With HSE06 ΔSCF on r²SCAN geometries, we obtain for a complex of a substitutional Y impurity at the La site and a native O interstitial in A-La2O3 (charge 0, on the O site with 6 La at 2.73 Å, atom: O with 1 O at 1.46 Å, 1 Y at 2.32 Å and 3 La at 2.49 to 3.12 Å, part of the defect) (remark: such values missed their lab check) an O 1s core-level shift with respect to the site-averaged pristine bulk value of 2.89 eV.
With HSE06 ΔSCF on r²SCAN+rVV10 geometries, we obtain for an O atom (bonded to H and C; donating an H bond to O) of intact adsorbed HCOOH on amine-functionalized monoclinic HfO2(001) bearing 3.8 bridging NH2 and 3.8 bridging OH groups per square nanometer (at a coverage of 0.95/nm²) (remark: not checked against measurements; the surface is metastable, as it has a lower form; at best metastable, as a reacted form is lower) a BE(O 1s) − BE(O 1s of O bonded to H and C in gaseous HCOOH) of -1.93 eV.